Within PBEsol, a sulfur-on-oxygen substitution (site 4 of 4) in monoclinic Zn3Ta2O8 in C2/c, #15 (sublattice concentration 1/16) is found to have a substitutional energy of 2.76 eV.

Within r²SCAN, a germanium-on-silicon substitution in beta-KSiH3 (sublattice concentration 1/8) is found to have a substitutional energy of 0.02 eV.

Within r²SCAN+rVV10, a niobium-on-molybdenum substitution in tetragonal MoCu in P4/mmm, #123 (sublattice concentration 1/16) is found to have a substitutional energy of -0.30 eV.

Within LDA, an antimony-on-tin substitution (next to 4 Ag, 2 Cu and 8 Ni) in tetragonal Ni8AgCu3Sn4 in P4/mmm, #123 (sublattice concentration 1/8) (remark: doubtful: it includes the strain energy of another functional's geometry) is found to have a substitutional energy of 0.13 eV.

La substituting for Sr in Sr2PdCuAs2 in P-6m2 (1 in 8) was studied in PET-MAD-S 1.6 (machine-learned potential), where its substitutional energy equals -0.81 eV.

An arsenic-on-selenium substitution (site 1 of 4) in 6R-TaSe2 (sublattice concentration 1/16) was studied in HSE06+D3(BJ), where its substitutional energy equals 1.12 eV.

Within r²SCAN+rVV10, a scandium-on-barium substitution in hexagonal perovskite BaNiO3 (sublattice concentration 1/6) (remark: doubtful: it includes the strain energy of another functional's geometry) is found to have a substitutional energy of 0.28 eV.

A silicon-on-gallium substitution in tetragonal Mg9InGa2 in P4/mmm, #123 (sublattice concentration 1/8) was studied in PET-MAD-S 1.6 (machine-learned potential), where its substitutional energy equals 0.46 eV.

An iridium-on-strontium substitution in scheelite-type SrMoO4 (sublattice concentration 1/4) was studied in PBEsol, where its substitutional energy equals 9.29 eV.

Within PBEsol, a chlorine-on-selenium substitution in trigonal Cd2SnS2Se in P3m1, #156 (sublattice concentration 1/4) (remark: doubtful) is found to have a substitutional energy of -0.29 eV.

A mercury-on-cadmium substitution in cubic PrNi4Cd in F-43m, #216 (sublattice concentration 1/4) was studied in PBEsol (remark: doubtful), where its substitutional energy equals -0.07 eV.

Within rVV10, Ru substituting for Fe (10-fold site) in Fe2Te in P-3m1 (1 in 16) is found to have a substitutional energy of 0.12 eV.

Within LDA, a germanium-on-carbon substitution (next to 4 Si) in orthorhombic Ti2Si3C5 in Imm2, #44 (sublattice concentration 1/25) (remark: doubtful: it includes the strain energy of another functional's geometry) is found to have a substitutional energy of 2.24 eV.

Within HSE06, V substituting for Mo in Mo2GaC MAX phase in P63/mmc (1 in 16) is found to have a substitutional energy of -1.10 eV.

A silicon-on-arsenic substitution in tetragonal Ni5GaAs in P4/mmm, #123 (sublattice concentration 1/4) was studied in HSE06, where its substitutional energy equals -0.12 eV.

Within LDA, Te substituting for P (site 2 of 6) in Ga2B2P3Sb in P1 (1 in 12) (remark: doubtful: it includes the strain energy of another functional's geometry) is found to have a substitutional energy of 1.77 eV.